With TASK, we obtain for V_O with 2 added H near the a-Al2O3/a-InGaZnO4 interface (1.2 Å into the amorphous Al2O3 from interface 1) (remark: one site in one model; shallow levels aren't counted; the passivant doesn't stay bonded at the defect; includes a wider rearrangement of the stack; its depth differs with its charge) a stable defect charge at EF − EV = 0, with EV that of a-InGaZnO4 of 4 e and a q at EF = E_CBM of amorphous InGaZnO4 of 2 e. With TASK, we obtain for oxygen vacancy near the a-SiO2/a-InGaZnO4 interface (model 2) (1.2 Å into the amorphous InGaZnO4 from interface 1, at a site bonded to 1 In + 2 Zn) (remark: one site in one model; shallow levels aren't counted; the defect moves or rebonds away from this site; a nearby site is lower; a lower structure may be missing) a stable defect charge at EF − EV = 0, with EV that of a-InGaZnO4 of 2 e and a q at EF = E_CBM of amorphous InGaZnO4 of 0.00 e.